formula; system; theory; remark; energy of adsorption, negative when adsorption is favorable [eV]
GaEt3 adsorbed on α-quartz SiO2(0001) with 9.7 geminal silanols per nm²; 0.70 intact molecules per nm²; ωB97M-V//r²SCAN+rVV10; the same calculation in r2SCAN+rVV10 missed its lab check; -0.95